First-principles data

| Crystal | System | Functional | Remark | Co 2p3/2 core-level binding energy (CLBE, Fermi-level reference, aligned to one measured peak) [eV] |
|---|---|---|---|---|
| pristine CoSi2(111) terminated by a complete Si–Co–Si triple layer | surface Co atom (bonded to 7 Si, and to Ti of the adsorbate; 0.5 Å below the adsorbate-free surface's top heavy atom) beside intact adsorbed TiF4, adsorbate coverage of 0.91 per nm² | r2SCAN ΔSCF on r2SCAN+rVV10 geometries | its lab check passed, but had no case like this; its calibration, in a metal, may not carry over | 778.77 |
| uncovered (0001) face of cobalt | surface Co atom (bonded to H and 9 Co; level with the adsorbate-free surface's top heavy atom; one of 3 alike) beside reacted SiH2I2 (split into SiH (on Co), H (on Co) and 2 × I (on Co)), adsorbate coverage of 1.19 per nm² | r2SCAN ΔSCF on r2SCAN+rVV10 geometries | its lab check passed, but had no case like this; its calibration, in a metal, may not carry over; other products may be lower; about the mean of a spin-split line | 778.36 |